First-principles data

KLaSi2O6 (space group Fm-3m) by r²SCAN -> mean atomic volume 10 Å^3/atom